Simulation summary

Crystal	Symmetry	Case	Functional	Result
K2V2H3FCl4	Fmmm	-	DFT-PBEsol	volume 18.2 Å³ per atom
Co3Ag	P-6m2	Mg at the Ag position (MgAg), 1 out of 9	DFT-r2SCAN	spin polarisation near the Fermi level -68.39 %